MgCd2ZnS4 (P3m1) (-1% uniaxial strain along [1-100]) was studied in PBEsol, where its volume per atom equals 22.7 A^3/atom.
Within TPSS, FePdRh2 (P4mm, #99) (using the FeCo2Pd cell parameters) is found to have a density of states N(E) averaged over approximately EF ± 0.2 eV of 1.177 states/eV per atom, an average Fermi velocity of 3.273 10⁵ m/s, a DOS spin polarization near EF of -5.61 % and a largest single-site spin moment (m_max) of 2.560 μ_B.